Computed values

Compound; Space group; Case; Method; Remark; Result
Y3PtZn2; P-3m1; (11-20) surface, 9.8 Å film; MS-B86bl; -; near-Fermi-level density of states (DOS, window half-width ≈ 0.2 eV) 0.666 states/eV per atom
Au2Ti; I4/mmm; Au-site Rh, 1 in every 18 substituted; BEEF-vdW; doubtful: it includes the strain energy of another functional's geometry; substitutional energy -0.78 eV
TaSi2C3; Cmc21; (010)-oriented surface, film 8.5 angstroms in thickness; PET-OMat-S (machine-learned potential); -; γ_surf 2.05 J/m²
WMoMg2N4; C2/m; -; DFT (r2SCAN); -; E_form -1.12 eV/atom
Ti3Co5; Cmmm; Mg substituting for Ti (10-fold site), 1 in 12; PET-OMat-S (machine-learned potential); -; substitutional energy 1.51 eV
Zn2CuRu; R-3m; -; DFT (r2SCAN); -; "length of lattice vector a 2.689 Å; cell parameter along the c axis 25.13 Å; ρ 9.352 g/cm^3; nearest-neighbor distance averaged over all atoms 2.590 Å; shortest interatomic distance 2.572 Å"
WPt6Au; P4/mmm; -; hybrid DFT (HSE06); -; near-Fermi-level density of states (DOS, window half-width ≈ 0.4 eV) 0.507 states/eV per atom
RhCa3Sr; R-3m; Ca-site Cd, 1 in every 21 substituted; r²SCAN+D3(BJ)-ATM; doubtful: it includes the strain energy of another functional's geometry; substitutional energy 0.16 eV
Bi4Se4I3Cl; Pm; -; WC; -; average electron effective mass 0.35 mₑ
ferrous molybdate; F-43m; O-site As, 1 in every 16 substituted; rMS-RPBEl; -; "near-Fermi-level density of states (DOS, window half-width ≈ 0.4 eV) 0.293 states/eV per atom; spin polarization P close to the Fermi level -93.70 %; total spin magnetic moment of the cell 17 Bohr magnetons; maximum local spin moment 3.656 Bohr magnetons"
ScAlN2; P2/m; Zn substituting for Al (site 1 of 3), 1 in 8; hybrid DFT (HSE06); -; "theoretical largest energy gap near the Fermi level 1.924 eV; theoretical E_gap (HOMO-LUMO) 0.000 eV"
Cu3Ni2Mg; R-3m; (0001)-oriented surface, film 6.3 angstroms in thickness; DFT-PBEsol; -; γ_surf 1.31 J/m²
Y5CaSe6; C2/m; (010)-oriented surface, film 18.1 angstroms in thickness; BEEF-vdW; -; near-Fermi-level density of states (DOS, window half-width ≈ 0.2 eV) 0.547 states/eV per atom
Al6NiRu5; P4/mmm; Ru-site Au (site 2 of 3), 1 in every 20 substituted; HSEsol; -; near-Fermi-level density of states (DOS, window half-width ≈ 0.4 eV) 0.409 states/eV per atom
sphalerite zinc telluride; -; Te-site Sn, 1 in every 16 substituted; mBJ; doubtful; "total spin magnetic moment of the cell 2 Bohr magnetons; maximum local spin moment 0.746 Bohr magnetons"
NiIrY2; P21/m; (010)-oriented surface, film 4.1 angstroms in thickness; vdW-DF; doubtful; near-Fermi-level density of states (DOS, window half-width ≈ 0.2 eV) 0.822 states/eV per atom